Calculated properties

orthorhombic K₂TlCl₃ in Immm, orthorhombic ((100) biaxial strain, ε = +0.5%) was studied in HSE06, where its theoretical minimum vertical band gap equals 4.949 eV, its strain energy per atom equals 0.158 meV atom⁻¹ and its mean biaxial stress (tension positive) equals 0.153 GPa.